- an interstitial O2 molecule in amorphous InGaZnO4 (cooled at 270 K/ps), at a site beside a void where it rests at charge 0 as a triplet O2 molecule, with O bonded to no metal, and O bonded to no metal, Fermi level at the conduction band minimum, against O2 gas: r2SCAN (remark: a learned potential made the glass; not checked against measurements, and a related check on crystals missed; without dispersion; one site in one model; includes a lasting rearrangement of the glass) energy required to form the defect in charge state -1 0.08 eV, energy required to form the defect in charge state -2 -0.17 eV
- rutile TiO2 with 1 Ti replaced by Al and 1 interstitial hydrogen in a supercell of 8 formula units, 0% biaxially strained (001) film, most favorable arrangement found, P1 structure, a ≤ b in the ideal rutile setting: r2SCAN+rVV10 (remark: not checked against measurements; undoped rutile TiO2 comes out much too soft; includes local shifts around the defects) average polar displacement of Ti along a 0.041 angstrom, mean Ti polar displacement along the b axis 0.003 angstrom, polar displacement parallel to c averaged over titanium sites 0.048 angstrom, ionic dipole moment per unit volume from formal charges 10.6 μC/cm²
- (110)-oriented Si surface capped with H atoms, reaction SiH3CH3(g) + H* → SiH2CH3* + H2(g) (exchange with a surface group; the molecule's Si atom gives one of its own H atoms to the leaving group, and takes the surface's) at a surface Si atom, 1.25 nm² supercell: transition-state theory on rev-vdW-DF2//r2SCAN+rVV10 (remark: not checked against measurements; a lower path may exist) common logarithm of the reaction rate in s⁻¹ per open site under 1 Torr of reactant gas at 400 °C -12.2, common logarithm of the reaction rate in s⁻¹ per open site under 1 Torr of reactant gas at 600 °C -8.3, common logarithm of the reaction rate in s⁻¹ per open site under 1 Torr of reactant gas at 800 °C -5.9, common logarithm of the reaction rate in s⁻¹ per open site under 1 Torr of reactant gas at 1000 °C -4.2, lg(k/s⁻¹) for passage over the barrier from the adsorbed state at 400 °C -4.0
- ligand-transfer intermediate in the gas-phase reaction SiBr4 + AlH3 → SiHBr3 + AlH2Br, singlet, with both the reactant and the product bonds: ωB97X-D3(BJ) ΔS with respect to the free reactants at 298 K and 1 bar -134.2 J/(mol K), Si–Al bond length (additional bond between the reactants) 2.91 angstrom, Mayer bond order (MBO) of the additional Si–Al bond linking the reactants 0.17, q_Hirshfeld (first reactant fragment) 0.02 e